Compound & Space group & System & Theory & Result \\
\hline
tetragonal Y$_{2}$AsN & No. 123 & - & DFT-r2SCAN & a 3.833 Å; c-axis lattice parameter 5.452 Å; volumetric mass density 5.531 g/cm3; average nearest-neighbour interatomic distance 2.710 Å; shortest As–neighbor distance in the first coordination shell 2.710 Å; first-shell As bond distance (max.) 2.726 Å \\
monoclinic Al$_{4}$AgMg & No. 12 & (001)-plane biaxial strain: +0.8% & DFT-r2SCAN & a 5.027 Å; lattice parameter b 8.747 Å; c-axis lattice parameter 4.999 Å; volumetric mass density 3.858 g/cm3; average nearest-neighbour interatomic distance 2.850 Å; shortest Al–neighbor distance in the first coordination shell 2.836 Å \\